{"formula": "rhombohedral CdGa4Sb4S", "sg": "R3m", "case": "+1.6% strain applied along the [11-20] axis", "xc": "r²SCAN", "V/N [Å³/atom]": 28.5}
{"formula": "Al2BAs3", "sg": "Imm2", "case": "+0.75% shear strain between [001] and [100]", "xc": "GGA-PBEsol", "remark": "doubtful", "ε(0)": 12.2}
{"formula": "tetragonal Hf3FeNi2", "sg": "P4/mmm", "xc": "PET-OMat-S (machine-learned potential)", "VRH shear modulus G [GPa]": 43.55, "VRH-averaged elastic modulus E [GPa]": 118.9, "elastic constant C11 [GPa]": 198.6, "elastic constant C12 [GPa]": 114.6, "elastic constant C13 [GPa]": 124.7, "elastic constant C33 [GPa]": 202.5}
{"formula": "tetragonal Hf2Ge", "sg": "I4/mcm", "case": "+1.6% equibiaxial strain in (110)", "xc": "r²SCAN", "E_strained − E_unstrained [meV/atom]": 8.580, "average in-plane stress (σxx + σyy)/2 (tensile > 0) [GPa]": 4.344}